DFT results

PBE0-D3(BJ) run on gaseous ZrI4 finished: d_Zr-I (central atom-ligand bond) = 2.676 Å, IAO atomic charge at the Zr centre = 0.84 e, Bader charge of the central Zr atom = 1.98 e